First-principles data

compound, system, functional, remark, base-10 logarithm of the per-site reverse rate constant in s⁻¹ at 300 °C and unit coverages
reaction Ru(C6H6)(chd)* → Ru(cyclo[CCHCHCHCHCH])(chd)* + H* on Ru(0001), "chd: 1,3-cyclohexadiene", harmonic transition-state theory on RPBE//rev-vdW-DF2, "an adsorbate's ring lies on the surface, and has nearly left its metal", -6.7